Computed values

r²SCAN+rVV10 run on tetragonal Ca₂Zr₂BiSb in P4mm, No. 99 finished: real relative permittivity (n² − k²) at 633 nm = 3.6, dielectric loss factor ε″ at 633 nm wavelength = 9.8
DFT-r2SCAN run on tetragonal HfRh₄Zn₂Al in P4/mmm, No. 123 finished: real relative permittivity (n² − k²) at 633 nm = 6.2, dielectric loss factor ε″ at 633 nm wavelength = 18
DFT-r2SCAN run on monoclinic Ni₂Cu₂AuZn₂ in C2/m, No. 12 finished: real relative permittivity (n² − k²) at 633 nm = -5.1, dielectric loss factor ε″ at 633 nm wavelength = 18
DFT-r2SCAN run on orthorhombic Sr₂GaSi in Amm2, No. 38 finished: real relative permittivity (n² − k²) at 633 nm = 6.3, dielectric loss factor ε″ at 633 nm wavelength = 17
DFT-r2SCAN run on Sc4AuCBi in Cmcm finished: real relative permittivity (n² − k²) at 633 nm = 9.4, dielectric loss factor ε″ at 633 nm wavelength = 12
DFT-r2SCAN run on hexagonal Ti₆RhTe₂ in P-62m, No. 189 finished: real relative permittivity (n² − k²) at 633 nm = -2.6, dielectric loss factor ε″ at 633 nm wavelength = 24
DFT-r2SCAN run on Ca2PdCu in Fm-3m finished: real relative permittivity (n² − k²) at 633 nm = -13, dielectric loss factor ε″ at 633 nm wavelength = 8.1
DFT-r2SCAN run on CaIrGaAl in C2/m finished: real relative permittivity (n² − k²) at 633 nm = -7.9, dielectric loss factor ε″ at 633 nm wavelength = 12
DFT-r2SCAN run on rhombohedral YHfP₂ in R-3m, No. 166 finished: real relative permittivity (n² − k²) at 633 nm = 4.9, dielectric loss factor ε″ at 633 nm wavelength = 6.5
DFT-r2SCAN run on monoclinic LaMg₁₁In in C2/m, No. 12 finished: real relative permittivity (n² − k²) at 633 nm = -22, dielectric loss factor ε″ at 633 nm wavelength = 21
DFT-r2SCAN run on cubic CoNiCuGe in F-43m, No. 216 finished: real relative permittivity (n² − k²) at 633 nm = -4.8, dielectric loss factor ε″ at 633 nm wavelength = 15
r²SCAN+rVV10 run on tetragonal Cu₂InGeTe₄ in I-42m, No. 121 finished: real relative permittivity (n² − k²) at 633 nm = 9.5, dielectric loss factor ε″ at 633 nm wavelength = 7.1
DFT-r2SCAN run on hexagonal Ta₂AuAl₃ in P6₃/mmc, No. 194 finished: real relative permittivity (n² − k²) at 633 nm = 10, dielectric loss factor ε″ at 633 nm wavelength = 22
DFT-r2SCAN run on orthorhombic Ta₂Nb₃B₆ in Cmmm, No. 65 finished: real relative permittivity (n² − k²) at 633 nm = -0.34, dielectric loss factor ε″ at 633 nm wavelength = 20
DFT-r2SCAN run on Ca3Au4Sb2 in C2/m finished: real relative permittivity (n² − k²) at 633 nm = 12, dielectric loss factor ε″ at 633 nm wavelength = 25
DFT-r2SCAN run on BaIr2Ga2 in I4/mmm finished: real relative permittivity (n² − k²) at 633 nm = 3.6, dielectric loss factor ε″ at 633 nm wavelength = 20
DFT-r2SCAN run on orthorhombic Ti₃Ni₃Pt₂ in Pmmm, No. 47 finished: real relative permittivity (n² − k²) at 633 nm = 2.7, dielectric loss factor ε″ at 633 nm wavelength = 32
DFT-r2SCAN run on monoclinic Pd₄AuAl in C2/m, No. 12 finished: real relative permittivity (n² − k²) at 633 nm = -8.5, dielectric loss factor ε″ at 633 nm wavelength = 16
DFT-r2SCAN run on orthorhombic Ti₅Rh₂In₄ in Pbam, No. 55 finished: real relative permittivity (n² − k²) at 633 nm = 0.87, dielectric loss factor ε″ at 633 nm wavelength = 22
DFT-r2SCAN run on orthorhombic BaCu₂Ga₃ in Cmcm, No. 63 finished: real relative permittivity (n² − k²) at 633 nm = -0.78, dielectric loss factor ε″ at 633 nm wavelength = 27
DFT-r2SCAN run on orthorhombic Sr₃Ca₄Sn₃N₂ in Cmmm, No. 65 finished: real relative permittivity (n² − k²) at 633 nm = 11, dielectric loss factor ε″ at 633 nm wavelength = 14
DFT-r2SCAN run on orthorhombic Rh₂GaAl in Pmma, No. 51 finished: real relative permittivity (n² − k²) at 633 nm = 2.1, dielectric loss factor ε″ at 633 nm wavelength = 13
DFT-r2SCAN run on Ta2Ga3Al3 in P-4m2 finished: real relative permittivity (n² − k²) at 633 nm = 26, dielectric loss factor ε″ at 633 nm wavelength = 24
r²SCAN+rVV10 run on monoclinic La₄BiSbS₂ in P2/m, No. 10 finished: real relative permittivity (n² − k²) at 633 nm = 6.3, dielectric loss factor ε″ at 633 nm wavelength = 5.4